According to harmonic transition-state theory on r2SCAN+rVV10//rev-vdW-DF2, the splitting of surface-bound CH3CH2CH2CH2 into surface-bound CH3CH2CH2CH and one hydrogen adatom on the silicon/titanium-terminated (131) face of C54 TiSi2 (a-axis shortest, c-axis longest) (remark: the same calculation in rev-vdW-DF2 missed its lab check on barriers) has a log10 of the forward rate coefficient in s⁻¹ at 200 °C of 5.5, a log10 of the forward rate coefficient in s⁻¹ at 300 °C of 6.9, a log10 of the forward rate coefficient in s⁻¹ at 400 °C of 7.8 and a log10 of the reverse reaction rate per site in s⁻¹ at unit coverages and 300 °C of 5.5.
According to HISS, a Ga vacancy near the interface of pseudomorphic Al0.5Ga0.5N on GaN(0001) (3.6 Å into the GaN from interface 1, the Ga face, (0001), of GaN against Al0.5Ga0.5N, at a site bonded to 4 N) (remark: one site in one model; the same calculation in HSE06 missed its lab check) has an effective correlation energy U for defect charge q = -1 of 0.46 eV and an effective correlation energy U for defect charge q = -2 of 0.42 eV.
At the optB88-vdW//rev-vdW-DF2 level, the reaction Ru(C6H6)(chd)* → Ru(C6H6)* + chd* on Ru(10-15) precovered with 1.2 chd per nm² (1.69 nm² cell, chd: 1,3-cyclohexadiene) (remark: the same calculation in rev-vdW-DF2 missed its lab check on clean surfaces' barriers; DFT didn't follow the whole path) shows an ETS − E(gas-phase reactant) of -2.98 eV.
According to DFT-HSE06, Ta on Al's site in alpha-Al2O3 (R-3c) (charge +1, spin 1/2, about C1 symmetry, nucleus: Ta with 6 O at 1.91 to 2.09 Å, part of the defect and with the most spin) (remark: transition-metal guests' couplings missed their lab check; the orbital term is left out, and may be large; the isotropic part lacks core polarization; in a test radical the isotropic part was over 25% off the all-electron value) has an A_dip(¹⁸¹Ta) (A∥ = A_iso + 2A_dip) of -86.5 MHz.
At the CCSD(T)//ωB97X-D3(BJ) level, the gas-phase ion-pair formation e⁻ + PCl2(SMe) → PCl2⁻ + SMe⁺ (rearranged) + e⁻ (remark: not checked against measurements) shows a 0 K thermochemical limit for the reaction of 8.90 eV.
According to DFT-HSE06, a Ge interstitial in c-boron nitride (at the lowest point of the migration energy curve) (remark: not checked against measurements) has a relaxation volume in charge state 0 of 20.9 Å3.
At the r2SCAN+rVV10 level, a free-standing (100) film of 6 cation layers cut from polar orthorhombic (Pca21) HfO2 (polar axis c, 1×2 cell, bare, doped with 1 Zr for Hf per 51 Å² cell, dopants in the middle layers) (remark: not checked against measurements) shows an average ECN of Zr of 6.5, a mean distance from Zr to its bonded neighbours of 2.133 Å, an average Bader charge on the zirconium atoms of 2.68 e and a mean change in the vectors of bonds distant from the dopant sites of 0.01 Å.
According to optB88-vdW//rev-vdW-DF2, Ni(tmeda) adsorbed on Si-terminated NiSi2(111) precovered with 5.2 Cl per nm² (1.15 nm² cell, tmeda: tetramethylethylenediamine) (remark: the same calculation in rev-vdW-DF2 missed its lab check on clean surfaces) has a ΔE_form (ref. Ni(s), CH4(g), NH3(g), H2(g)) of 3.54 eV and an adsorption energy penalty vs. the clean surface (positive = weaker binding) of -0.25 eV.
At the DFT (LDA) level, polar orthorhombic (Pca21) Hf0.75Zr0.25O2 with Sr on 6.25% of the cation sites and compensating vacancies on 3.12% of the O sites (stress-free, one quasi-random Hf23Zr7Sr2O62 cell, lowest unconstrained path found for polarization reversal in 32 formula units) (remark: not checked against measurements) shows a ferroelectric switching energy barrier of 22.4 meV per formula unit.
According to DFT-r2SCAN, V_O–F complex near the a-ZrO2/a-Al2O3 interface (a-Al2O3 side of interface 1, d = 0.1 Å) (remark: one site in one model; a nearby site is lower; a lower state of another sort isn't counted; not checked against measurements) has an energy required to remove the F atom to a free neutral atom at fixed defect charge 0 of 6.80 eV.
At the LAK on r2SCAN geometries level, cubic diamond (Fd-3m) with 1.56% substitution of C by Ga (dopant density 2.8×10²¹ cm⁻³) (periodically repeated neutral dopants, lattice constants fixed at the undoped r2SCAN values, no SOC) (remark: not checked against measurements; its carriers are neither clearly free nor bound) shows a spin magnetic moment per dopant atom of 0.18 μB, a local magnetic moment of Ga of 0.03 μB and a moment carried by the atoms neighbouring gallium of 0.06 μB.
According to r2SCAN+rVV10, the etch step (*N)2(*NH)SiCl + HCl(g) → (*N)(*NH)SiCl2 + *NH (HCl breaking the Si-N back bond (to *N)) on β-Si3N4(0001) with 6.0 NH2 and 6.0 NH per nm² (1.50 nm² cell) (remark: this method missed its lab check on barriers; a higher saddle may lie on the way; the saddle covers only part of the step) has a transition-state energy minus the sum of the isolated reactant energies of 1.98 eV and an energy barrier for the reverse reaction, starting from an intermediate of 0.14 eV.
At the RPBE on r2SCAN geometries level, vacancy-assisted Nb migration in Re (rhenium) (P6_3/mmc, No. 194) (substituting for Re, as a complex with a vacant Re site) (remark: the same calculation in r2SCAN missed its lab check on differences between solutes) shows a diffusion activation energy at the equilibrium vacancy concentration of 4.41 eV and an activation energy for diffusion with a frozen-in vacancy concentration of 1.28 eV.
According to DFT-r2SCAN, an ordered alloy with B on 1 of 8 N sites in TiN (Fm-3m) (neutral Ti8N7B cell of symmetry Fm-3m, in tension along [100], other stresses relaxed) has a transverse strain perpendicular to the loading direction and to [010] at 15% tensile strain of -2.2 %, a transverse strain perpendicular to the loading direction and to [010] at 17.5% tensile strain of -2.5 % and a transverse strain perpendicular to the loading direction and to [010] at 20% tensile strain of -2.8 %.
At the rev-vdW-DF2 level, the band of the O-H stretch of hydrogen-bonded OH bonded to Ga and In (the higher in wavenumber of 2 such; one mode per cell) at the reacting site after the step O-H* + MoO2Cl2 → O-MoO2Cl* + HCl on amorphous InGaZnO4 with a surface OH density of 6.9 nm⁻² (computational cell 1.2 nm² in area) (remark: such values missed their lab check in r2SCAN+rVV10; one small patch, and a learned potential made the glass; the product may have lower forms) shows a ν̃_harm of 3266 1/cm.
According to DD-r2SCAN, Pd substituting for Ti in rutile titanium dioxide (P4_2/mnm, No. 136) (overall spin moment 0 μB when the defect charge is 0, 1 μB when it is -1) (remark: depends on the cell's size) has a ΔQ (0/-1) of 1.58 amu^½ Å and a ΔR_max between charge states 0 and -1 of 0.13 Å.
At the RPBE level, a single In adatom on Zn(0001) (remark: the same calculation in r2SCAN+rVV10 missed its lab check on metal adatoms) shows an atomic adsorption energy with respect to the isolated atom (negative means binding) of -1.343 eV.
At the r2SCAN+rVV10//rev-vdW-DF2 level, the elementary step AlH2* + NiCl2* → AlH2Cl* + NiCl* on Al-terminated NiAl(100) (remark: the same calculation in rev-vdW-DF2 missed its lab check) shows an ETS − EIS, with the reactants adsorbed separately as the initial state of 0.33 eV.
According to RPBE on r2SCAN geometries, potassium in place of an tantalum atom in amorphous Ta40W35Si25 (avg. over sites) (remark: not checked against measurements; a learned potential made the glass; only 1 site gave a value; sites were chosen for an easy hop of the host's atom) has a vacancy binding energy, Eb, with a neighbouring Ta vacancy (positive if attractive) of 1.67 eV.
At the HSE06 (relaxed in HSE06) level, interstitial F in amorphous In-Ga-Zn oxide (In:Ga:Zn = 2:2:1) (remark: a learned potential made the glass; not checked against measurements; a lower hop is often missed; one hop doesn't show how mobile it is) shows a spread (standard deviation) across sites of the lowest one-hop diffusion barrier of F, charge -1 of 0.48 eV.
At the DFT-r2SCAN level, W diffusion along the Σ3(112)[1-10] symmetric tilt GB in fcc Ir (remark: this method missed its lab check) shows a segregation energy relative to the most stable site in bulk Ir (negative = favourable) of -0.05 eV.
According to rev-vdW-DF2, the band of the Si-O stretch of O bonded to Hf and Si (mixed with the Hf-O stretch of O bonded to Hf and Si; one mode per cell) at the reacting site after the step O-H* + HfCp(NMe2)3 → O-Hf(C5H5)(NMe2)2* + HNMe2 on α-cristobalite SiO2(101) with 4.9 single silanols per nm² (1.6 nm² cell) (remark: not checked against measurements; the product may have lower forms) has a per-cell infrared absorption intensity for light polarized normal to the surface of 360 km/mol.
At the PBEsol ΔSCF on r2SCAN+rVV10 geometries level, an Al atom (in C4H10Al; bonded to 2 C, and to 2 O of the surface) of the adsorbed product of the step O-H* + AlEt3 → O-AlEt2* + C2H6 on a-Ta2O5 (4.7 OH/nm²) (0.79 nm⁻² coverage) (remark: its lab check passed, but had no case like this; one small patch, and a learned potential made the glass; the surface is metastable, as it has a lower form; its calibration, in a metal, may not carry over; the product may have lower forms) shows an Al 2p3/2 BE (vs. E_vac of the adsorbate-free surface, one-point calibration to experiment) of 76.93 eV.
According to r2SCAN+rVV10, the reaction O-H* + SnBr4 → O-SnBr3* + HBr (first ligand exchange) on hydroxylated monoclinic HfO2(-111), with 2.3 terminal OH and 2.3 bridging OH per nm² (1.31 nm² cell) has a zero-point correction to the activation barrier (from an intermediate) of -0.13 eV, a ZPE(TS) − ZPE(separated reactants) of -0.04 eV, a zero-point energy correction to the adsorption energy before reaction of 0.01 eV and a zero-point energy correction to the reaction energy (separated reactants to separated products) of -0.14 eV.